Calculated properties

When the gas-phase dissociation MgCp(vinyl) → Mg(vinyl) + Cp is calculated with r2SCAN-D4//ωB97X-D3(BJ) (remark: not checked against measurements), the BDE at 0 K is 3.48 eV.